Computed values

Task: estimate the RPBE result for H segregants at the asymmetric 52.2° Σ75 (3 -4 0)/(2 -11 10) grain boundary in fcc Cu (lowest arrangement found, 2.09 solute atoms per nm²) (remark: not checked against measurements; the solute changed the boundary's structure; may depend on the cell's size).
Answer: ΔE_seg averaged per solute atom, reference most stable site in bulk Cu (negative = bound) -0.30 eV